DFT results

We ran PBEsol on Hf5MnFe4 in P4/mmm (remark: doubtful) and found that its maximum site-projected spin moment is 0.463 μB.
When the point defect Ta_Sc (next to 3 N) in C1 N3 Sc8 in R-3m (substituted fraction x = 1/16) is calculated with r2SCAN, the lattice parameter a is 6.480 Å, the c-axis length is 15.98 Å, the average nearest-neighbor distance at the 3-coordinate dopant site is 2.171 Å and the volumetric strain based on volume per atom is -1.714 %.
When Li1 S2 Yb1 in R-3m is calculated with r2SCAN, the near-Fermi-level density of states (DOS, window half-width ≈ 0.4 eV) is 2.636 states/eV per atom.
We ran BLYP on the (110) surface of AgBiF4 in I41md (10.8 Å film) (remark: doubtful: it includes the strain energy of another functional's geometry) and found that its specific surface energy is 0.22 J m⁻².
We ran PBEsol on a neutral N interstitial in Y3PdZn2 in P4/mmm (24-atom cell, from the pure elements) and found that its defect formation energy is -1.90 eV.
We ran HSE06 on the Au5 In2 Sb2(11-20) surface in P-3m1 (6.1 Å slab) and found that its calculated bandgap energy is 0.00 eV.
We ran LDA on the Mo1 O2 Rb2 S2(001) surface in C2/c (12.7 Å slab) and found that its E_vac − E_CBM is 3.48 eV.
We ran HSE06 on the (110) surface of HfV2O6 in C2/m (12.9 Å film) and found that its calculated bandgap energy is 2.81 eV.